First-principles data

1. strontium ruthenium rhodium germanide Sr₂RuRhGe₂ in #115: GGA-PBEsol resistivity times mean free path, ρλ (in the basal plane) 22.36 10⁻¹⁶ Ω m², resistivity times mean free path, ρλ (along c) 18.17 10⁻¹⁶ Ω m², Poisson's ratio (Hill average) 0.199, longitudinal speed of sound in a polycrystal 3.808 km/s, transverse speed of sound in a polycrystal 2.335 km/s, elastic Debye temperature 271.6 K
2. InHCl in #139, P = 2 GPa: r2SCAN-L calculated smallest direct gap 2.843 eV